Computed values

crystal, functional, remark, minimum energy thermochemically required for the reaction at 0 K [eV]
formation of the WF₂Cl⁺/F⁻ ion pair in electron collisions with free WF₃Cl molecules, r2SCAN-D4//ωB97X-D3(BJ), not checked against measurements; a ground state's spin is unsure, 10.27